Simulation summary

r²SCAN+D4 gives MgO6Zn5 (space group No. 157) (remark: doubtful: it includes the strain energy of another functional's geometry) a ΔE_mix vs. P63mc ZnO and P63mc MgO of -5.991 meV atom⁻¹.